Crystal & Space group & Case & experimental value & Functional & Remark & E_form [eV per atom] \\
\hline
Li2PbMgP2O8 & P-3 & - & - & revPBE+D3(BJ) & doubtful: it includes the strain energy of another functional's geometry & -2.27 \\
NiRuSi4 & No. 166 & - & - & MACE-MPA-0 (machine-learned potential) & - & -0.33 \\
HfSnZn2O6 & No. 146 & - & - & MACE-MPA-0 (machine-learned potential) & - & -2.24 \\
cobalt monoboride & No. 62 & - & - & GGA-PBE & doubtful: it includes the strain energy of another functional's geometry & -0.40 \\
Mg7S5Se2 & No. 119 & - & - & SCAN & doubtful: it includes the strain energy of another functional's geometry & -1.60 \\
PbZnPSb & No. 24 & - & - & GGA-PBEsol & - & 0.08 \\
VTa3O10 & No. 6 & - & - & r²SCAN & doubtful: it includes the strain energy of another functional's geometry & -2.92 \\
Mn2BiYO7 & No. 74 & - & - & PBE+U & - & -2.32 \\
Ti2ZrPb3O9 & No. 65 & - & - & LAK & doubtful: it includes the strain energy of another functional's geometry & -2.70 \\
LuIn2Ge & P4/mmm & - & - & GGA-PBEsol & - & -0.40 \\
TaWGe2Si2 & No. 123 & - & - & GGA-PBE & doubtful: it includes the strain energy of another functional's geometry & -0.20 \\
Co4MgGe & P-6m2 & - & - & GGA-PBE & - & 0.14 \\
cadmium metastannate & No. 12 & - & - & AM05 & doubtful: it includes the strain energy of another functional's geometry & -1.32 \\
Mn2ZnTe4 & No. 227 & - & - & GGA-PBE & - & -0.24 \\
Ca4NiFe8O17 & P1 & - & - & PBE+U & - & -2.14 \\
Al2CoRu & No. 123 & - & - & vdW-DF-C09 & doubtful: it includes the strain energy of another functional's geometry & -0.59 \\
VTi2Hf2N5 & No. 44 & - & - & vdW-DF & doubtful: it includes the strain energy of another functional's geometry & -1.73 \\
Al5NiPt4 & No. 156 & - & - & GGA-PBEsol & doubtful: it includes the strain energy of another functional's geometry & -0.64 \\
ZnMg6O7 & No. 166 & - & - & GGA-PBE & - & -2.49 \\
HfZrSr2O6 & No. 99 & - & - & SevenNet-l3i5 (machine-learned potential) & - & -3.28 \\
BiRb3SbCl9 & No. 156 & - & - & PET-MAD-S 1.6 (machine-learned potential) & - & -1.64 \\
CuBO2 & No. 14 & - & - & GGA-PBEsol & - & -1.57 \\
Hg3LiO2 & No. 166 & - & - & DFT-LDA & - & -0.66 \\
Ta7Fe6B2C6 & P6/m & - & - & GGA-PBE & - & -0.08 \\
LaTe2I2 & - & sheet & - & GGA-PBEsol & - & -1.11 \\
Nb5HfN6 & No. 187 & - & - & vdW-DF2 & - & -1.33 \\
PbK2SiO4 & No. 47 & - & - & r²SCAN & doubtful: it includes the strain energy of another functional's geometry & -1.40 \\
antiperovskite AlSc3C & - & - & - & GGA-PBEsol & - & -0.62 \\
sodium metaphosphate & No. 167 & - & NaPO3 (Pnma): formation enthalpy = -2.52 eV/atom (298 K) & DFT-LDA & - & -2.07 \\
stannite CZTSe & - & - & Cu2ZnSnSe4 (I-4): formation enthalpy = -391.91 kJ/mol (298 K, calorimetry from elements) & PET-OMat-S+D3(BJ) (machine-learned potential) & - & -0.34 \\
ZnSnO2 & No. 160 & - & - & MACE-MPA-0 (machine-learned potential) & - & -1.25 \\
AlBiGaScO6 & No. 146 & - & - & SevenNet-l3i5 (machine-learned potential) & - & -2.32 \\